Calculated properties

Crystal; Case; Method; Remark; Energy relative to the wurtzite phase [meV per formula unit]
GaN in the zinc blende structure with As on 4.17% of anion sites; Ga48N46As2 supercell, zero stress; LDA; not checked against measurements; 12.5
zinc blende GaN with Nd on 25% of the cation sites; stress-free, one quasi-random Ga36Nd12N48 cell; LDA; not checked against measurements; 69.4
B1-phase GaN with Be occupying 8.33% and Ge occupying 8.33% of cation sites; σ = 0, single SQS configuration, Ga40Be4Ge4N48; r²SCAN+rVV10; this method missed its lab check; 873.7
rock salt AlN with Fe on 4.17% of the cation sites; stress-free, one quasi-random Al46Fe2N48 cell; r2SCAN; the same calculation in r2SCAN+rVV10 missed its lab check; 347.5
Al0.75Sc0.25N:Ca,Si (2.08 and 2.08 cat%, respectively), layered hexagonal structure with the layers fixed flat; σ = 0, single SQS configuration, Al34Sc12SiCaN48; r2SCAN; not checked against measurements; 135.7
zinc blende ZnO with Sc on 8.33% of the cation sites and compensating vacancies on 4.17% of the cation sites; stress-free, one quasi-random Zn42Sc4O48 cell; r2SCAN; not checked against measurements; 14.8